First-principles data

| crystal | space group | system | theory | remark | result |
|---|---|---|---|---|---|
| diamond cubic silicon | - | (V(Si) + F(i)) complex, in its lowest form at each charge | HSE06 | the spin is unsure | change in defect formation energy at -1.5% volumetric strain under hydrostatic deformation, charge state -1, Fermi level at the VBM -21 meV; change in defect formation energy at +1.5% volumetric strain under hydrostatic deformation, charge state -1, Fermi level at the VBM 3 meV; ΔE_f at +2% biaxial strain in the (001) plane, lowest-energy defect orientation, q = -1, E_F = E_VBM -247 meV; formation enthalpy change of the defect in charge state -1 with uniaxial loading along [110] to -1% strain, preferred orientation, Fermi energy at the valence-band edge -136 meV; formation enthalpy change of the defect in charge state -1 with uniaxial loading along [110] to +1% strain, preferred orientation, Fermi energy at the valence-band edge -80 meV |
| silicon dangling bond with three silicon back bonds near the interface of HfO2 on SiO2/Si(001) | - | 0.6 Å into the Si from interface 4, the lower (001) face of Si against SiO2, total charge 0, reaction: Si• + H2O → Si-OH + H | LC-ωPBE + transition-state theory with a kT/h prefactor | one path at one site in one model; the released atom ends up bonded, not free; not checked against measurements | decadic logarithm of the forward rate constant in 1/s, corrected for zero-point energy, at 125 °C -2.0; decadic logarithm of the forward rate constant in 1/s, corrected for zero-point energy, at 400 °C 4.3; zero-point-corrected log10 of the reverse reaction rate in s⁻¹ at 125 °C 0.3; zero-point-corrected log10 of the reverse reaction rate in s⁻¹ at 400 °C 5.7 |
| amorphous In-Ga oxide (In:Ga = 3:1) | - | O atom (bonded to 4 In; 3.80 Å from the defect) at interstitial H (charge -1; as H on metal; nearest metals In at 1.8 Å, In at 2.2 Å, In at 2.5 Å, In at 3.0 Å and In at 3.1 Å) | r2SCAN | such values missed their lab check; a learned potential made the glass; usually not the lowest form at this charge | ¹⁷O C_Q -1.91 MHz; quadrupole asymmetry parameter η 0.19 |
| Ir(C2H4)2Cp adsorbed on Ir(211) | - | - | detailed balance with unit sticking on rev-vdW-DF2 | this method missed its lab check on binding energies; some starts fell apart, so it may be short-lived | log10 of the desorption rate constant in s⁻¹ at 200 °C -19.5; log10 of the desorption rate constant in s⁻¹ at 300 °C -12.6; log10 of the desorption rate constant in s⁻¹ at 400 °C -7.7 |
| isolated system of one neutral phosphorus atom and one neutral sulfur atom | - | lowest electronic state found, spin-unrestricted | scalar-relativistic r2SCAN | - | N_α − N_β at R = 0.125 Å 1; N_α − N_β at R = 0.15 Å 1; N_α − N_β at R = 0.2 Å 1; N_α − N_β at R = 0.25 Å 1; N_α − N_β at R = 0.3 Å 1; N_α − N_β at R = 0.35 Å 1 |
| densified amorphous SiO2 network | - | one N2 molecule, at one cell's lowest site, centred 2.83 Å from the nearest atom of the undisturbed glass, closest contact N to O 2.70 Å, at rest | r2SCAN+rVV10 | the glass is a bond-switching model | highest harmonic vibrational wavenumber of the guest in the rigid glass 2490 cm-1; rigid-host harmonic frequency ω of guest mode 2 (in descending order of frequency) 210 cm-1; 3rd highest harmonic frequency of the guest (host atoms fixed) 190 cm-1; 4th highest guest harmonic frequency in the frozen-host approximation 130 cm-1; 5th highest guest harmonic frequency in the frozen-host approximation 100 cm-1; 6th highest guest harmonic frequency in the frozen-host approximation 70 cm-1 |
| monoclinic hafnia | P21/c, monoclinic | Cr(Hf), net spin 3 μB at charge -1 and 4 μB at charge -2 | HSE06 | - | total mass-weighted distortion ΔQ (-1/-2) 6.12 amu^½ Å; max. atomic displacement, -1/-2 0.65 Å |
| a-Si3N4 with an areal density of 4.3 per nm² for NH2 and 4.3 per nm² for NH | - | tetrakis(dimethylamido)hafnium adsorbed on a full inhibitor layer of acetylacetone (enol) (bound by Hacac + NH2* → C5H7O2* + NH3; 3.4 per nm²), less one molecule per cell,, 1.16 nm² cell | transition-state theory on r2SCAN+rVV10 | not checked against measurements; one patch of a glass that a learned potential made; the slab has a lower form; with estimated vibrations | log10 of the rate coefficient for molecular desorption in s⁻¹ at 150 °C 11.4 |